{"compound": "Cu2InO4", "space_group": "I41/a", "system": "compare: mixture", "method": "PBEsol", "Eg (PBEsol) [eV]": 0.00}
{"compound": "Nb3WSe8", "space_group": "Cm", "system": "compare: mixture", "method": "PBEsol", "Eg (PBEsol) [eV]": 0.00}